Compound; Symmetry; Case; Functional; Remark; Result
TiV2WN4; #25; (001) in-plane biaxial strain of +1.6%; DFT (PBE); -; "strain energy per atom 10.86 meV per atom; ⟨σ_∥⟩ (tension positive) 11.55 GPa"
Ti2MoFe; #10; under uniaxial strain of +2% in the [001] direction, other dimensions fixed; MACE-MPA-0 (machine-learned potential); -; "strain energy per atom 4.321 meV per atom; tension-positive uniaxial stress 4.501 GPa"
rutile TiO2; -; (100) in-plane biaxial strain of +2.4%; PET-OMAD-S (machine-learned potential); -; "strain energy per atom 11.57 meV per atom; ⟨σ_∥⟩ (tension positive) 7.732 GPa"
BN; -; sheet, +2% biaxial strain in its plane; non-SCC DFTB+LJ (tight binding); -; "strain energy per atom 23.97 meV per atom; average in-plane stress σ_2D (+ tensile, − compressive) 6.554 N/m"
Ga2AlN2P; #156; (0001) in-plane biaxial strain of -1.5%; PET-MAD-S 1.6 (machine-learned potential); -; "strain energy per atom 4.875 meV per atom; ⟨σ_∥⟩ (tension positive) -3.933 GPa"
Li2AuP; P63/mmc; +2.4% biaxial strain in the (0001) plane, other dimensions held; MACE-MPA-0 (machine-learned potential); -; "strain energy per atom 9.435 meV per atom; ⟨σ_∥⟩ (tension positive) 3.787 GPa"
Bi2SbAsSe3Te3; -; sheet, -1% biaxial strain in its plane; DFT (PBEsol); -; "strain energy per atom 1.544 meV per atom; average in-plane stress σ_2D (+ tensile, − compressive) -0.868 N/m"
Li2La2Ti3O10; #139; (110) in-plane biaxial strain of +1%; DFT (PBEsol); -; "strain energy per atom 1.477 meV per atom; ⟨σ_∥⟩ (tension positive) 2.380 GPa"
ordered Sn0.5Ge0.5O2; #164; (0001) in-plane biaxial strain of +1%; DFT-LDA; -; "strain energy per atom 3.086 meV per atom; ⟨σ_∥⟩ (tension positive) 4.030 GPa"
Si6GeC5; #157; (0001) in-plane biaxial strain of +1%; PET-OMat-S (machine-learned potential); -; "strain energy per atom 3.375 meV per atom; ⟨σ_∥⟩ (tension positive) 4.429 GPa"
Pd3Ag3Sn2; Pmm2; +2% biaxial strain in the (001) plane; MACE-MPA-0 (machine-learned potential); -; "strain energy per atom 4.647 meV per atom; ⟨σ_∥⟩ (tension positive) 2.009 GPa"
V2NbMoO8; #65; (100) in-plane biaxial strain of +1%; PET-OMat-S (machine-learned potential); doubtful: it relaxed to a cell whose proportions differ from the given one's by over 8%; "strain energy per atom -5.847 meV per atom; ⟨σ_∥⟩ (tension positive) 4.519 GPa"
CdI2-type SnSe2; -; ε_[1-100] = -2%, uniaxial; rev-vdW-DF2; -; "strain energy per atom 2.823 meV per atom; tension-positive uniaxial stress -1.687 GPa"
BaPbHf2O6; #123; (001) in-plane biaxial strain of -1.6%; DFT (PBEsol); -; "strain energy per atom 9.801 meV per atom; ⟨σ_∥⟩ (tension positive) -6.929 GPa"
ordered HgS0.5Se0.5; #115; (001) in-plane biaxial strain of -0.5%; MACE-MPA-0 (machine-learned potential); -; "strain energy per atom 0.149 meV per atom; ⟨σ_∥⟩ (tension positive) -0.166 GPa"
GaAs; -; (001) in-plane biaxial strain of +1%; r2SCAN meta-GGA; -; "strain energy per atom 1.595 meV per atom; ⟨σ_∥⟩ (tension positive) 1.185 GPa"
TaIr3O8; #65; ε_[001] = -2.25%, uniaxial; SevenNet-l3i5 (machine-learned potential); -; "strain energy per atom 4.757 meV per atom; tension-positive uniaxial stress -5.712 GPa"
ZrTiN2; P3m1; +1% biaxial strain in the (0001) plane, other dimensions held; PET-OMAD-S (machine-learned potential); -; "strain energy per atom 3.595 meV per atom; ⟨σ_∥⟩ (tension positive) 5.346 GPa"
hexagonal WC; #187; [1-100]–[11-20] shear strain: +2.4%; SevenNet-0 (machine-learned potential); -; "strain energy per atom 1.981 meV per atom; shearing stress 2.508 GPa"
Cu6TaVSe8; #115; +2% biaxial strain in (001), no Poisson relaxation; MACE-MPA-0 (machine-learned potential); -; "strain energy per atom 4.536 meV per atom; ⟨σ_∥⟩ (tension positive) 1.508 GPa"
ordered Sn0.25Ge0.25Si0.5O2; #1; under uniaxial strain of +1.6% in the [001] direction, other dimensions fixed; rigid-ion Morse (force field); -; "strain energy per atom 2.542 meV per atom; tension-positive uniaxial stress 2.843 GPa"
ordered Sc0.8In0.2N; #166; +1.6% biaxial strain in (0001), no Poisson relaxation; DFT (PBE); doubtful; strain energy per atom 8.625 meV per atom
beta-In2Se3; R-3m; -1.5% biaxial strain in the (0001) plane; PBE+D3(BJ); -; "strain energy per atom 4.270 meV per atom; ⟨σ_∥⟩ (tension positive) -1.759 GPa"
Ta2TiC3; #164; (11-20) in-plane biaxial strain of -2.25%; DFT (PBE); -; "strain energy per atom 22.89 meV per atom; ⟨σ_∥⟩ (tension positive) -15.50 GPa"